| crystal | symmetry | case | theory | remark | result |
|---|---|---|---|---|---|
| zinc-blende InAs | F-43m | lithium atom occupying an indium lattice site (Li<sub>In</sub>), charge -2, no free-carrier scattering, 1e20 defects/cm³ | HSE06 (partly with r²SCAN force constants) + T-matrix and Boltzmann transport | the same calculation in r2SCAN missed its lab check on dopants that give free carriers; the change in the bonds probably reaches beyond the atoms calculated | κ<sub>lat</sub> at 300 K with the defects modeled as pure mass disorder 21.0 W/mK |
| ZnO (space group P6_3mc) doped with 5.9×10²⁰ cm⁻³ of F replacing 1.39% of the O atoms | - | periodic array of neutral dopants, at the undoped r2SCAN lattice, no spin-orbit coupling | LAK on r²SCAN geometries | not checked against measurements | number of conduction-band electrons per donor 1 |